crystal, symmetry, case, method, remark, smallest aluminum–aluminum separation at maximum stress between atoms that were neighbours at zero strain [angstrom], largest separation of initially neighboring aluminum atoms at the highest stress reached [angstrom]
aluminum (Al), Fm-3m, "relaxed (111)[11-2] shear, constant hydrostatic P = 4 GPa, stress and strain measured from the pressurized state", r2SCAN, past the first instability in r2SCAN, 2.74, 3.06